PBEsol+DMFT predicts that TbNi4Au (F-43m) has a largest long-lived d-shell local moment in the paramagnetic state of 0.187 μB and a largest instantaneous d-electron local moment of 1.015 μB.